DFT results

formula & symmetry & functional & result \\
\hline
Cs$_3$Rh$_6$Bi$_2$As$_4$ & No. 139 & r2SCAN meta-GGA & ħω_p (minimum over directions) 0.92 eV; ω$_p$ (maximum over directions) 3.64 eV; resistivity–mean free path product 30.4 10⁻¹⁶ Ω m²; resistivity × electron MFP, best axis 21.0 10⁻¹⁶ Ω m²; ρ$_{0λ}$ along the worst transport axis 301.1 10⁻¹⁶ Ω m²; root-mean-square Fermi speed ⟨v_F²⟩^(1/2) 5.48 10⁵ m/s \\
Ba3SbF4 & P4/mmm & r2SCAN+rVV10 & ħω_p (minimum over directions) 0.03 eV; ω$_p$ (maximum over directions) 3.59 eV; root-mean-square Fermi speed ⟨v_F²⟩^(1/2) 7.82 10⁵ m/s; resistivity–mean free path product 44.6 10⁻¹⁶ Ω m²; resistivity × electron MFP, best axis 29.7 10⁻¹⁶ Ω m²; net transport spin polarization along the majority-spin direction 0.0 % \\
Y$_2$Cu$_2$Cd & No. 65 & r2SCAN meta-GGA & ħω_p (minimum over directions) 2.97 eV; ω$_p$ (maximum over directions) 5.14 eV; root-mean-square Fermi speed ⟨v_F²⟩^(1/2) 5.28 10⁵ m/s; resistivity–mean free path product 13.4 10⁻¹⁶ Ω m²; resistivity × electron MFP, best axis 10.4 10⁻¹⁶ Ω m²; ρ$_{0λ}$ along the worst transport axis 28.0 10⁻¹⁶ Ω m² \\
Mg2In & P-62m & r2SCAN meta-GGA & ħω_p (minimum over directions) 5.42 eV; ω$_p$ (maximum over directions) 7.30 eV; root-mean-square Fermi speed ⟨v_F²⟩^(1/2) 9.79 10⁵ m/s; resistivity–mean free path product 14.0 10⁻¹⁶ Ω m²; resistivity × electron MFP, best axis 10.5 10⁻¹⁶ Ω m²; ρ$_{0λ}$ along the worst transport axis 16.8 10⁻¹⁶ Ω m² \\
barium titanium selenide & No. 194 & r2SCAN meta-GGA & ħω_p (minimum over directions) 0.92 eV; ω$_p$ (maximum over directions) 1.58 eV; root-mean-square Fermi speed ⟨v_F²⟩^(1/2) 2.77 10⁵ m/s; resistivity–mean free path product 107.3 10⁻¹⁶ Ω m²; resistivity × electron MFP, best axis 62.5 10⁻¹⁶ Ω m²; ρ$_{0λ}$ along the worst transport axis 167.1 10⁻¹⁶ Ω m² \\
MoH & P63/mmc & r2SCAN meta-GGA & ħω_p (minimum over directions) 3.84 eV; ω$_p$ (maximum over directions) 6.80 eV; root-mean-square Fermi speed ⟨v_F²⟩^(1/2) 4.65 10⁵ m/s; resistivity–mean free path product 9.7 10⁻¹⁶ Ω m²; resistivity × electron MFP, best axis 5.7 10⁻¹⁶ Ω m²; ρ$_{0λ}$ along the worst transport axis 14.8 10⁻¹⁶ Ω m² \\
Nb$_6$V$_7$ & No. 166 & DFT (PBE) & ħω_p (minimum over directions) 2.50 eV; ω$_p$ (maximum over directions) 2.68 eV; root-mean-square Fermi speed ⟨v_F²⟩^(1/2) 1.76 10⁵ m/s; resistivity–mean free path product 14.1 10⁻¹⁶ Ω m²; resistivity × electron MFP, best axis 14.1 10⁻¹⁶ Ω m²; ρ$_{0λ}$ along the worst transport axis 14.2 10⁻¹⁶ Ω m² \\
CaCuZnSi$_2$ & No. 119 & r2SCAN+rVV10 & ħω_p (minimum over directions) 4.43 eV; ω$_p$ (maximum over directions) 5.21 eV; root-mean-square Fermi speed ⟨v_F²⟩^(1/2) 8.84 10⁵ m/s; resistivity–mean free path product 18.2 10⁻¹⁶ Ω m²; resistivity × electron MFP, best axis 17.2 10⁻¹⁶ Ω m²; ρ$_{0λ}$ along the worst transport axis 20.7 10⁻¹⁶ Ω m² \\
ZrVGa & Cmcm & r2SCAN meta-GGA & ħω_p (minimum over directions) 2.41 eV; ω$_p$ (maximum over directions) 2.51 eV; Fermi velocity 2.20 10⁵ m/s; resistivity–mean free path product 19.7 10⁻¹⁶ Ω m²; resistivity × electron MFP, best axis 18.7 10⁻¹⁶ Ω m²; ρ$_{0λ}$ along the worst transport axis 20.8 10⁻¹⁶ Ω m² \\
BaGe$_3$ & No. 194 & r2SCAN meta-GGA & ħω_p (minimum over directions) 2.47 eV; ω$_p$ (maximum over directions) 9.47 eV; root-mean-square Fermi speed ⟨v_F²⟩^(1/2) 11.05 10⁵ m/s; resistivity–mean free path product 18.4 10⁻¹⁶ Ω m²; resistivity × electron MFP, best axis 8.2 10⁻¹⁶ Ω m²; ρ$_{0λ}$ along the worst transport axis 48.6 10⁻¹⁶ Ω m² \\
NbW & No. 74 & r2SCAN meta-GGA & ħω_p (minimum over directions) 6.16 eV; ω$_p$ (maximum over directions) 7.64 eV; root-mean-square Fermi speed ⟨v_F²⟩^(1/2) 7.52 10⁵ m/s; resistivity–mean free path product 7.9 10⁻¹⁶ Ω m²; resistivity × electron MFP, best axis 6.7 10⁻¹⁶ Ω m²; ρ$_{0λ}$ along the worst transport axis 10.0 10⁻¹⁶ Ω m² \\
CsPd$_3$HgS$_2$ & No. 166 & r2SCAN meta-GGA & ħω_p (minimum over directions) 0.17 eV; ω$_p$ (maximum over directions) 4.46 eV; root-mean-square Fermi speed ⟨v_F²⟩^(1/2) 6.85 10⁵ m/s; resistivity–mean free path product 25.4 10⁻¹⁶ Ω m²; resistivity × electron MFP, best axis 16.9 10⁻¹⁶ Ω m²; net transport spin polarization along the majority-spin direction 0.0 % \\
Hf$_2$SiAs$_3$ & No. 115 & r2SCAN meta-GGA & ħω_p (minimum over directions) 1.95 eV; ω$_p$ (maximum over directions) 4.54 eV; root-mean-square Fermi speed ⟨v_F²⟩^(1/2) 6.18 10⁵ m/s; resistivity–mean free path product 22.5 10⁻¹⁶ Ω m²; resistivity × electron MFP, best axis 16.9 10⁻¹⁶ Ω m²; ρ$_{0λ}$ along the worst transport axis 68.6 10⁻¹⁶ Ω m² \\
HfVAl$_5$Si & No. 25 & DFT (PBE) & ħω_p (minimum over directions) 1.75 eV; ω$_p$ (maximum over directions) 2.19 eV; root-mean-square Fermi speed ⟨v_F²⟩^(1/2) 2.77 10⁵ m/s; resistivity–mean free path product 38.2 10⁻¹⁶ Ω m²; resistivity × electron MFP, best axis 30.6 10⁻¹⁶ Ω m²; ρ$_{0λ}$ along the worst transport axis 49.8 10⁻¹⁶ Ω m² \\
RbAu3 & P-62m & r2SCAN meta-GGA & ħω_p (minimum over directions) 2.48 eV; ω$_p$ (maximum over directions) 7.70 eV; root-mean-square Fermi speed ⟨v_F²⟩^(1/2) 13.56 10⁵ m/s; resistivity–mean free path product 16.5 10⁻¹⁶ Ω m²; resistivity × electron MFP, best axis 11.9 10⁻¹⁶ Ω m²; ρ$_{0λ}$ along the worst transport axis 68.3 10⁻¹⁶ Ω m² \\
L12 LaPd$_3$ & - & r2SCAN meta-GGA & ħω_p (minimum over directions) 4.64 eV; ω$_p$ (maximum over directions) 4.64 eV; root-mean-square Fermi speed ⟨v_F²⟩^(1/2) 8.16 10⁵ m/s; resistivity–mean free path product 18.9 10⁻¹⁶ Ω m²; resistivity × electron MFP, best axis 18.9 10⁻¹⁶ Ω m²; ρ$_{0λ}$ along the worst transport axis 18.9 10⁻¹⁶ Ω m² \\
CaCu$_2$Ge$_2$ & No. 139 & r2SCAN meta-GGA & ħω_p (minimum over directions) 5.47 eV; ω$_p$ (maximum over directions) 6.97 eV; root-mean-square Fermi speed ⟨v_F²⟩^(1/2) 8.99 10⁵ m/s; resistivity–mean free path product 12.4 10⁻¹⁶ Ω m²; resistivity × electron MFP, best axis 9.6 10⁻¹⁶ Ω m²; ρ$_{0λ}$ along the worst transport axis 14.6 10⁻¹⁶ Ω m² \\
Li$_3$SrGeN$_2$ & No. 11 & DFT (PBEsol) & ħω_p (minimum over directions) 0.43 eV; ω$_p$ (maximum over directions) 4.80 eV; root-mean-square Fermi speed ⟨v_F²⟩^(1/2) 7.62 10⁵ m/s; resistivity–mean free path product 46.0 10⁻¹⁶ Ω m²; resistivity × electron MFP, best axis 16.2 10⁻¹⁶ Ω m²; net transport spin polarization along the majority-spin direction 0.0 % \\
BaMgGa & No. 129 & DFT (PBEsol) & ħω_p (minimum over directions) 1.19 eV; ω$_p$ (maximum over directions) 3.62 eV; root-mean-square Fermi speed ⟨v_F²⟩^(1/2) 3.42 10⁵ m/s; resistivity–mean free path product 20.1 10⁻¹⁶ Ω m²; resistivity × electron MFP, best axis 14.5 10⁻¹⁶ Ω m²; ρ$_{0λ}$ along the worst transport axis 94.4 10⁻¹⁶ Ω m² \\
RhTa$_2$Se$_5$ & No. 63 & DFT (PBE) & ħω_p (minimum over directions) 0.25 eV; ω$_p$ (maximum over directions) 1.68 eV; root-mean-square Fermi speed ⟨v_F²⟩^(1/2) 1.59 10⁵ m/s; resistivity–mean free path product 79.2 10⁻¹⁶ Ω m²; resistivity × electron MFP, best axis 32.6 10⁻¹⁶ Ω m²; ρ$_{0λ}$ along the worst transport axis 910.9 10⁻¹⁶ Ω m² \\
T2-phase Ta$_5$GeB$_2$ & - & DFT (PBE) & ħω_p (minimum over directions) 3.31 eV; ω$_p$ (maximum over directions) 3.41 eV; root-mean-square Fermi speed ⟨v_F²⟩^(1/2) 4.33 10⁵ m/s; resistivity–mean free path product 19.6 10⁻¹⁶ Ω m²; resistivity × electron MFP, best axis 18.5 10⁻¹⁶ Ω m²; ρ$_{0λ}$ along the worst transport axis 22.2 10⁻¹⁶ Ω m² \\
K$_3$Ni$_2$P$_2$ & No. 12 & DFT (PBEsol) & ħω_p (minimum over directions) 0.41 eV; ω$_p$ (maximum over directions) 2.77 eV; root-mean-square Fermi speed ⟨v_F²⟩^(1/2) 2.31 10⁵ m/s; resistivity–mean free path product 42.4 10⁻¹⁶ Ω m²; resistivity × electron MFP, best axis 17.4 10⁻¹⁶ Ω m²; ρ$_{0λ}$ along the worst transport axis 462.6 10⁻¹⁶ Ω m² \\
Ac3Ir & P-3m1 & r2SCAN meta-GGA & ħω_p (minimum over directions) 2.66 eV; ω$_p$ (maximum over directions) 2.67 eV; root-mean-square Fermi speed ⟨v_F²⟩^(1/2) 3.50 10⁵ m/s; resistivity–mean free path product 26.3 10⁻¹⁶ Ω m²; resistivity × electron MFP, best axis 24.7 10⁻¹⁶ Ω m²; ρ$_{0λ}$ along the worst transport axis 27.1 10⁻¹⁶ Ω m² \\
K$_2$VMo$_5$S$_6$ & No. 6 & DFT (PBE) & ħω_p (minimum over directions) 0.15 eV; ω$_p$ (maximum over directions) 2.96 eV; root-mean-square Fermi speed ⟨v_F²⟩^(1/2) 3.06 10⁵ m/s; resistivity–mean free path product 67.6 10⁻¹⁶ Ω m²; resistivity × electron MFP, best axis 22.9 10⁻¹⁶ Ω m²; net transport spin polarization along the majority-spin direction 0.0 % \\
ZrReSi & No. 189 & DFT (PBE) & ħω_p (minimum over directions) 1.68 eV; ω$_p$ (maximum over directions) 2.88 eV; root-mean-square Fermi speed ⟨v_F²⟩^(1/2) 3.37 10⁵ m/s; resistivity–mean free path product 37.9 10⁻¹⁶ Ω m²; resistivity × electron MFP, best axis 20.9 10⁻¹⁶ Ω m²; ρ$_{0λ}$ along the worst transport axis 64.0 10⁻¹⁶ Ω m² \\
ThAg$_2$ & No. 191 & r2SCAN meta-GGA & ħω_p (minimum over directions) 3.95 eV; ω$_p$ (maximum over directions) 4.11 eV; root-mean-square Fermi speed ⟨v_F²⟩^(1/2) 5.51 10⁵ m/s; resistivity–mean free path product 18.0 10⁻¹⁶ Ω m²; resistivity × electron MFP, best axis 17.8 10⁻¹⁶ Ω m²; ρ$_{0λ}$ along the worst transport axis 18.2 10⁻¹⁶ Ω m² \\
Ti3InN & Pm-3m & DFT (PBEsol) & ħω_p (minimum over directions) 1.55 eV; ω$_p$ (maximum over directions) 1.55 eV; root-mean-square Fermi speed ⟨v_F²⟩^(1/2) 1.23 10⁵ m/s; resistivity–mean free path product 26.7 10⁻¹⁶ Ω m²; resistivity × electron MFP, best axis 26.7 10⁻¹⁶ Ω m²; ρ$_{0λ}$ along the worst transport axis 26.7 10⁻¹⁶ Ω m² \\
Y$_7$Pt$_3$ & No. 186 & DFT (PBEsol) & ħω_p (minimum over directions) 1.48 eV; ω$_p$ (maximum over directions) 1.58 eV; root-mean-square Fermi speed ⟨v_F²⟩^(1/2) 1.18 10⁵ m/s; resistivity–mean free path product 27.0 10⁻¹⁶ Ω m²; resistivity × electron MFP, best axis 25.3 10⁻¹⁶ Ω m²; ρ$_{0λ}$ along the worst transport axis 27.8 10⁻¹⁶ Ω m² \\
Zr$_3$In & No. 139 & r2SCAN meta-GGA & ħω_p (minimum over directions) 2.29 eV; ω$_p$ (maximum over directions) 4.21 eV; root-mean-square Fermi speed ⟨v_F²⟩^(1/2) 3.69 10⁵ m/s; resistivity–mean free path product 14.6 10⁻¹⁶ Ω m²; resistivity × electron MFP, best axis 11.4 10⁻¹⁶ Ω m²; ρ$_{0λ}$ along the worst transport axis 33.3 10⁻¹⁶ Ω m² \\
beta-MoB & Cmcm & r2SCAN meta-GGA & ħω_p (minimum over directions) 6.10 eV; ω$_p$ (maximum over directions) 7.66 eV; root-mean-square Fermi speed ⟨v_F²⟩^(1/2) 6.62 10⁵ m/s; resistivity–mean free path product 7.3 10⁻¹⁶ Ω m²; resistivity × electron MFP, best axis 5.7 10⁻¹⁶ Ω m²; ρ$_{0λ}$ along the worst transport axis 9.3 10⁻¹⁶ Ω m² \\
LaIrSiN & No. 129 & r2SCAN meta-GGA & ħω_p (minimum over directions) 3.76 eV; ω$_p$ (maximum over directions) 4.01 eV; root-mean-square Fermi speed ⟨v_F²⟩^(1/2) 6.02 10⁵ m/s; resistivity–mean free path product 20.3 10⁻¹⁶ Ω m²; resistivity × electron MFP, best axis 20.1 10⁻¹⁶ Ω m²; ρ$_{0λ}$ along the worst transport axis 20.4 10⁻¹⁶ Ω m² \\
AlB & No. 194 & r2SCAN meta-GGA & ħω_p (minimum over directions) 9.39 eV; ω$_p$ (maximum over directions) 10.26 eV; root-mean-square Fermi speed ⟨v_F²⟩^(1/2) 13.80 10⁵ m/s; resistivity–mean free path product 7.6 10⁻¹⁶ Ω m²; resistivity × electron MFP, best axis 7.1 10⁻¹⁶ Ω m²; ρ$_{0λ}$ along the worst transport axis 7.8 10⁻¹⁶ Ω m² \\